formula	system	functional	remark	per-cell infrared absorption intensity for light polarized normal to the surface [km/mol]
α-cristobalite SiO2(101) slab bearing 4.9 single silanols (≡Si-OH) per square nanometer of surface	band of the Si-O stretch of O bonded to Ru and Si (one mode per cell) at the reacting site before the step O-Ru(C5H5)(CO)2* + H2O → O-Ru(OH)(CO)2* + CpH (earlier: RuCpEt(CO)2 binds at O-H and loses Et as C2H6), 1.6 nm² cell	PBEsol	not checked against measurements	240
otherwise hydrogen-saturated 2×1 silicon (001) surface	band of the antisymmetric Si-H stretch of SiH3 bonded to C (mixed with the antisymmetric Si-H stretch of SiH3 bonded to Si; one mode per cell) at the reacting site after the step Si2H6(g) → SiH3* + SiH3* (at the two atoms of one dimer (bare Si and bare C)), 2.4 nm² cell	PBEsol	not checked against measurements; the product may have lower forms	0.0